First-principles data

PtAuIn4 in R-3m, No. 166, Au_{Pt}^{0} center, 24 atoms per supercell by PBEsol => density of states within about 0.4 eV of the Fermi level 0.349 states/eV per atom
ordered Ba0.5Ca0.5Sb2 in Pm, No. 6, Cd_{Sb} center (site 4 of 4), site fraction 1/16 by PBE => density of states within about 0.4 eV of the Fermi level 0.315 states/eV per atom
diamond cubic tin by LDA => density of states within about 0.4 eV of the Fermi level 0.053 states/eV per atom
Ta3TiZn2Si2 in Fmm2 by PBEsol => density of states within about 0.4 eV of the Fermi level 0.459 states/eV per atom
Hf2Zr2CN3 in R3m, No. 160 by PBEsol => density of states within about 0.4 eV of the Fermi level 0.281 states/eV per atom
VTiCN in R3m, No. 160 by AM05 => density of states within about 0.4 eV of the Fermi level 0.423 states/eV per atom
ordered W0.5Mo0.5N in Pmm2, No. 25, Zr_{W} center, site fraction 1/8 by r2SCAN => density of states within about 0.4 eV of the Fermi level 0.493 states/eV per atom
Mn2P2As3Br2Cl in Cm, No. 8 by rev-vdW-DF2 => density of states within about 0.4 eV of the Fermi level 0.250 states/eV per atom, spin polarisation near the Fermi level 14.67 %, largest spin moment on one atom 3.982 μB, energy of mixing from Mn2P2As3Cl3 and Mn2P2As3Br3 in the P31m structure 0.525 meV/atom
La8Te in P-62m, No. 189, Vac_{La}^{0} center (12-fold site), 27 atoms per supercell by PBEsol => density of states within about 0.4 eV of the Fermi level 1.427 states/eV per atom
Au2PbP2 in Cmcm, No. 63 by r2SCAN => density of states within about 0.4 eV of the Fermi level 0.309 states/eV per atom
MgAl in P2/m, No. 10 by PBE => density of states within about 0.4 eV of the Fermi level 0.406 states/eV per atom
ordered NiGe0.625Si0.375 in Pm, No. 6 by r2SCAN => density of states within about 0.4 eV of the Fermi level 0.281 states/eV per atom
Ti2NbTa2C5 in Cm, neutral Ti vacancy (site 2 of 2), 30-atom cell by PBE => density of states within about 0.4 eV of the Fermi level 0.268 states/eV per atom
VNi3Te8 in C2/m by rVV10 => density of states within about 0.4 eV of the Fermi level 0.674 states/eV per atom, spin polarisation near the Fermi level 19.29 %, largest spin moment on one atom 1.610 μB
C1b MnPtSb, Zn_{Pt} center, 25% Zn substitution by r2SCAN => density of states within about 0.4 eV of the Fermi level 0.188 states/eV per atom, spin polarisation near the Fermi level 69.48 %, net spin moment of the cell 18.03 μB, largest spin moment on one atom 4.199 μB
Ge3C in R3m, neutral Ge vacancy (next to 1 C), 28-atom cell by r2SCAN => density of states within about 0.4 eV of the Fermi level 0.144 states/eV per atom
Ti3TaSi8 in Cm, neutral C interstitial, 24-atom cell by r2SCAN => density of states within about 0.4 eV of the Fermi level 0.341 states/eV per atom
YPd3N2I2 in Cc, No. 9, Te_{I} center (3-fold site), site fraction 1/8 by PBE => density of states within about 0.4 eV of the Fermi level 0.424 states/eV per atom
molybdenum mononitride in P6_3/mmc, No. 194, Vac_{Mo}^{0} center (site 2 of 2), 32 atoms per supercell by PBE => density of states within about 0.4 eV of the Fermi level 0.392 states/eV per atom
zirconium carbosulfide MAX phase, Cl_{C} center, site fraction 1/8 by PBEsol => density of states within about 0.4 eV of the Fermi level 0.352 states/eV per atom
CoNiSi4 in Imma, No. 74, Vac_{Si}^{0} center (next to 1 Co and 3 Ni), 24 atoms per supercell by PBE => density of states within about 0.4 eV of the Fermi level 0.327 states/eV per atom
Hf3TaNb2N6 in P3m1, No. 156 by vdW-DF-C09 => density of states within about 0.4 eV of the Fermi level 0.304 states/eV per atom
ScBAs2 in Cm, Sn substituting for Sc (12-fold site), 1 in 9 by r2SCAN => density of states within about 0.4 eV of the Fermi level 0.242 states/eV per atom
TlIn in R-3m, Cd substituting for Tl, 25% Cd by PBE => density of states within about 0.4 eV of the Fermi level 0.499 states/eV per atom